Computed values

When the reaction Sc(acac)* + H* → Sc* + Hacac* on Sc/Si-terminated ScSi(010) (axes c < a < b) (Hacac: acetylacetone (enol), acac: acetylacetonate) is calculated with harmonic transition-state theory on rev-vdW-DF2 (remark: this method missed its lab check on barriers; the program warned about an electronic state; the saddle is only one stage's, and another may be higher; DFT didn't follow the whole path), the log10 of the forward rate constant in s⁻¹ (200 °C, per site at unit coverages) is -23.2, the log10 of the forward rate constant in s⁻¹ (300 °C, per site at unit coverages) is -16.9, the log10 of the forward rate constant in s⁻¹ (400 °C, per site at unit coverages) is -12.5 and the log10 of the backward rate constant in s⁻¹ (300 °C, per site at unit coverages) is 10.0.

We ran r²SCAN+rVV10//rev-vdW-DF2 on RhCl(CO)₂ on Si-terminated MnP-type RhSi(011), axes b < a < c (remark: the same calculation in rev-vdW-DF2 missed its lab check on binding energies) and found that its harmonic free energy of adsorption at 10 Pa (200 °C) is -2.40 eV, its harmonic free energy of adsorption at 10 Pa (300 °C) is -2.11 eV and its harmonic free energy of adsorption at 10 Pa (400 °C) is -1.83 eV.

When the aqueous cleavage of the Si-O bond of SiF3-OB(OH)2 (a cluster model of borosilicate glass) by F⁻ (3 further explicit waters, etchant at 1 mol/L, associative path) is calculated with r²SCAN-D4/SMD//B3LYP-D4 (remark: this method missed its lab check), the Gibbs energy of the fourth transition state relative to the separated reactants (Si-O breaks, 25 °C) is -22.3 kJ/mol and the Gibbs energy of the product complex relative to the separated reactants (25 °C) is -44.0 kJ/mol.

When a slab model of the orthorhombic Pca21 Hf₀.₅Zr₀.₅O₂ (100) surface (free-standing, 2 cation layers) (polar axis ∥ c, alternating Hf/Zr planes, relaxed in-plane cell, as-cut areas, clean, +/− faces from as-cut P) is calculated with r²SCAN+rVV10 (remark: not checked against measurements; the film left that phase as it relaxed, and what it became depends on the search; the k-mesh can miss a band edge), the ionisation energy (polarization's positive face) is 8.66 eV, the ionisation energy (polarization's negative face) is 8.66 eV, the electron affinity (polarization's positive face) is 3.35 eV, the electron affinity (polarization's negative face) is 3.35 eV and the calculated band gap (counting any surface states) is 5.31 eV.